Computed values

Crystal  System  Method  Remark  ΔG$_{rxn}$ at 25 °C [kJ/mol]
the aqueous reaction H6F2O4Si4 (SMILES F[Si]1(F)O[SiH2]O[SiH2]O[SiH2]O1) + H2O → SiF2(OH)(OSiH2OSiH2OSiH2OH)  undissociated molecules at 1 mol/L in pure water, no explicit solvent  DLPNO-CCSD(T)/CBS//B3LYP-D4 plus ωB97M-V/SMD solvation  checked against only a few measurements  31.7
reaction of H$_2$O with SiH(GeH$_3$)$_2$(SiH$_3$) in water to give SiH(OH)(GeH$_3$)$_2$ and SiH$_4$  1 M undissociated species in pure water, implicit solvent only  LC-ωPBE-D3(BJ)/SMD//B3LYP-D4  checked against only a few measurements  -49.0
aqueous reaction H2O + [Si(OH)3(OIn(OH)3)]⁻ → Si(OH)4 + [In(OH)4]⁻  1 M undissociated species in pure water, implicit solvent only  r2SCAN-D4/SMD//B3LYP-D4  checked against only a few measurements  22.9
the aqueous reaction H3FO6Si4 (SMILES F[Si]12O[SiH]3O[SiH](O[SiH](O3)O1)O2) + H2O → H5FO7Si4 (SMILES O[SiH]1O[SiH]2O[SiH](O1)O[Si](O)(F)O2)  undissociated molecules at 1 mol/L in pure water, no explicit solvent  DLPNO-CCSD(T)/CBS//B3LYP-D4 plus ωB97M-V/SMD solvation  checked against only a few measurements  -62.3
reaction of Hf(OH)$_3$(OHf(OH)$_3$) with CH$_3$COOH in water to give Hf(OH)$_3$(OC(O)(CH$_3$)) and Hf(OH)$_4$  1 M undissociated species in pure water, implicit solvent only  DLPNO-CCSD(T)/CBS//B3LYP-D4 plus ωB97M-V/SMD solvation  checked against only a few measurements  13.1
reaction of Si(CH$_3$)(OSiH$_3$)$_3$ with H$_2$O in water to give CH$_4$ and Si(OH)(OSiH$_3$)$_3$  1 M undissociated species in pure water, implicit solvent only  r2SCAN-D4/SMD//B3LYP-D4  checked against only a few measurements  -99.1
aqueous reaction HF + H8Si4 (SMILES [SiH2]1[SiH2][SiH2][SiH2]1) → SiH2F(SiH2SiH2SiH3)  1 M undissociated species in pure water, implicit solvent only  LC-ωPBE-D3(BJ)/SMD//B3LYP-D4  checked against only a few measurements; the continuum hydrates HF too weakly  -121.5
reaction H$_2$O$_2$ + Sn(OH)$_2$(CH$_3$)(OSn(OH)$_2$(CH$_3$)) → Sn(OH)$_3$(CH$_3$) + Sn(OH)$_2$(CH$_3$)(OOH) in aqueous solution  1 M undissociated species in pure water, implicit solvent only  DLPNO-CCSD(T)/CBS//B3LYP-D4 plus ωB97M-V/SMD solvation  checked against only a few measurements  4.6